| crystal | symmetry | system | theory | result |
|---|---|---|---|---|
| Zn₁₉Hf₃Zr₁₆NbN₄₀ | Cm, No. 8 | - | r2SCAN meta-GGA | volume 12 Å³/atom |
| TmCu₃I₃Cl₃ | P3̄1m, No. 162 | interstitial H | the study of a defect (r²SCAN+rVV10, against HSE06's band edges) | defect's formation energy in mid-gap, under the growth that favours it 1.03 eV; formation energy of interstitial H⁺ at the valence-band top 1.47 eV |
| Cr2AlC MAX phase | P63/mmc | (20-21) surface | r2SCAN meta-GGA | surface energy 2.0 J/m2 |
| YSc₃O₆ | P2₁/m, No. 11 | (301̄) surface plane | band alignment (HSE06, as a correction to r²SCAN) | barrier for electrons from cubic SiC by HSE06 1.22 eV; barrier for holes from cubic SiC by HSE06 0.82 eV; limiting barrier from cubic SiC by HSE06 at the most stable face 0.82 eV |